Simulation summary

Sr4InP (space group P4/mmm) / r2SCAN / electrons per atom (filled shells, In 5s): 1.6 / band centre from the Fermi level (filled shells, In 5s): -5.08 eV / electrons per atom (filled shells, In 5p): 3.9 / band centre from the Fermi level (filled shells, In 5p): -0.70 eV / electrons per atom (filled shells, P 3p): 4.9 / band centre from the Fermi level (filled shells, P 3p): -2.44 eV
KTl3Cr2O8 (space group P-3m1) / r2SCAN / electrons per atom (filled shells, K 3p): 5.9 / band centre from the valence band top (filled shells, K 3p): -11.37 eV / electrons per atom (filled shells, Tl 6s): 1.8 / band centre from the valence band top (filled shells, Tl 6s): -2.49 eV / electrons per atom (filled shells, Tl 6p): 0.5 / band centre from the valence band top (filled shells, Tl 6p): -2.69 eV